{"formula": "cubic BAs", "sg": "F-43m", "case": "sheared by +3.38% between the [110] and [001] axes", "xc": "GGA-PBEsol", "calculated band gap [eV]": 0.90, "expt.": "unstrained BAs (F-43m): band gap = 1.8 eV (approximate value)"}
{"formula": "WRuAl2", "sg": "Ama2", "case": "in the WRuIr2 lattice", "xc": "GGA-PBEsol", "remark": "doubtful", "density of states within about 0.2 eV of the Fermi level [states/eV per atom]": 0.581}